Crystal; Symmetry; Case; Functional; Near-Fermi-level density of states (DOS, window half-width ≈ 0.2 eV) [states/eV per atom]; Strain-induced change in total energy [meV per atom]; Axial stress under uniaxial loading (tensile positive) [GPa]
D022 tantalum trialuminide; I4/mmm; under uniaxial strain of -1% in the [110] direction; DFT (r2SCAN); 0.133; 1.610; -3.350